| compound | symmetry | theory | lowest optical phonon at the zone centre (negative if imaginary) [cm⁻¹] |
|---|---|---|---|
| IrPd3Ni | Cm, #8 | MACE-MPA-0 (machine-learned potential) | 103.2 |